First-principles data

Compound & Case & Functional & Remark & Nearest Ru neighbor distance of the Mn solute [Å] & Bader partial charge of the Mn impurity atom [e] & Hirshfeld magnetic moment of the Mn solute [Bohr magnetons] & Manganese solute atomic volume from Voronoi analysis [Å3] \\
\hline
Mn at the Ru(0001)/TiN(111) coincidence interface with Ti-terminated TiN & most stable site, one solute atom per 1.01 nm², matched at 16:13 surface cells, rotated by 13.9°, TiN strained by 0.3% and 0.3% & r²SCAN & an idealized interface, with no sites tried inside the TiN & 2.56 & 0.71 & 3.10 & 13.3 \\